Calculated properties

At the r2SCAN+D4 level, orthorhombic La2Br4ICl in #38 shows a wavenumber of the lowest-lying optical phonon at the Brillouin zone centre (negative if imaginary) of 50.96 1/cm, a relative permittivity εr (electronic contribution, averaged over directions) of 4.117 and a direction-averaged n(0) of 2.029.
At the PBEsol level, orthorhombic AgTaTe3 in #63 shows a D(E) averaged from about 0.2 eV below to about 0.2 eV above EF of 0.214 states/eV per atom, a Voigt–Reuss–Hill shear modulus of 30.77 GPa, a VRH-averaged elastic modulus E of 80.24 GPa, a Poisson's ratio (Hill) of 0.304, a speed of sound (longitudinal, polycrystalline) of 3.490 km/s and an isotropic aggregate VS of 1.852 km/s.
According to EV93, rhombohedral Sc6InN7 in #148 has a relative permittivity εr (electronic contribution, averaged over directions) of 9.672 and a direction-averaged n(0) of 3.110.
According to HSE06+BSE, tetragonal AlAsO4 in #141 has a binding energy Eb of the lowest-energy direct exciton of 0.571 eV and a BSE refractive index at 589 nm of 1.899. Experiment gives AlAsO4 (trigonal, P3121) a refractive index of 1.596 (at 589.6 nm).
At the r2SCAN+SOC level, Ti2Ta3VC4 in C2 shows a theoretical band-gap energy of 0.00 eV.
At the SCAN+rVV10 level, tetragonal CoPdCu2N in #123 shows an atomic volume of 11.0 Å³ per atom.
At the PBEsol level, trigonal BaSr2NiSi2O8 in #164 (remark: doubtful) shows a me* of 3.68 m₀.
According to HSE06, tetragonal BSi2As in #122 (at 4.5 gigapascals) (remark: without LO-TO splitting) has a highest phonon wavenumber at q = 0 (without LO–TO splitting) of 807 1/cm.
According to LDA, TeO3 in R-3c (-0.8% biaxial strain in the (10-10) plane) has a theoretical min. direct gap of 1.579 eV.
According to HSE06+BSE, Ag3TiF7 in Cm has a binding energy Eb of the lowest-energy direct exciton of 1.167 eV and a lowest optically allowed excitonic transition energy of 2.895 eV.
According to HSE06, tetragonal La3ZnIn2 in #123 (+1.5% equibiaxial strain in (001)) has a wavenumber of the lowest-lying optical phonon at the Brillouin zone centre (negative if imaginary) of 59.25 1/cm.
According to PBEsol, orthorhombic RbNa2AgS2 in #58 has an isotropic aggregate VS of 1.612 km/s and a ΘD (elastic) of 177.0 K.
According to PBEsol, orthorhombic Rb2TlI3 in #71 has a relative permittivity εr (electronic contribution, averaged over directions) of 3.707 and a direction-averaged n(0) of 1.925.
At the r2SCAN level, Ba2ZrTaO6 in Fm-3m shows an E_form of -3.38 eV atom⁻¹.
According to r2SCAN, orthorhombic PdNi2AgSn2 in #65 (+0.8% equibiaxial strain in (100)) has a maximum first-shell Pd–neighbour separation r_max of 2.714 angstrom and a relative change in the (100) interplanar spacing of -0.934 %.
At the r2SCAN level, hexagonal Pt2B in #194 (+2.25% equibiaxial strain in (0001)) shows a D(E) averaged from about 0.2 eV below to about 0.2 eV above EF of 0.518 states/eV per atom and an average in-plane stress (tensile positive) of 6.610 GPa.